Computed values

Task: estimate the r2SCAN result for Au4InGa3O8 (P63/mmc).
Answer: modulus of rigidity 53 GPa and E-modulus 143 GPa

Task: estimate the r2SCAN result for Zr3N2 (Immm).
Answer: modulus of rigidity 113 GPa and E-modulus 284 GPa

Task: estimate the r2SCAN result for tetragonal PbTeO3.
Answer: modulus of rigidity 19 GPa and E-modulus 46 GPa

Q: What does r2SCAN+U give for Cu2TaNb3O11 (C2/c)?
A: The modulus of rigidity is 56.9 GPa and the E-modulus is 154 GPa.

Q: What does r2SCAN give for Zr8S13Cl (R3)?
A: The modulus of rigidity is 32 GPa and the E-modulus is 79 GPa.

Task: estimate the r2SCAN result for MnFeSi2 (P21).
Answer: modulus of rigidity 108 GPa and E-modulus 275 GPa

Task: estimate the r2SCAN+rVV10 result for CuGa2AsS2 (I-4m2).
Answer: modulus of rigidity 41 GPa and E-modulus 105 GPa

Task: estimate the r2SCAN result for BN (P63/mmc).
Answer: modulus of rigidity 90 GPa and E-modulus 219 GPa
Measurements on it find a Young's modulus of 35 GPa (hexagonal, ceramic, hot-pressed, perpendicular to pressing direction). Measurements on BN (cubic, F-43m) find a shear modulus of 405 GPa (polycrystal, 298 K).

Q: What does r2SCAN give for V6CoGa (F4132)?
A: The modulus of rigidity is 90 GPa and the E-modulus is 232 GPa.

Q: What does r2SCAN give for Ti4TaN5 (I4/m)?
A: The modulus of rigidity is 194 GPa and the E-modulus is 481 GPa.

Q: What does r2SCAN give for Co4Ge3Sb6Se3 (R-3)?
A: The modulus of rigidity is 52 GPa and the E-modulus is 130 GPa.

Task: estimate the r2SCAN result for Ge9Si (I-4m2).
Answer: modulus of rigidity 57 GPa and E-modulus 136 GPa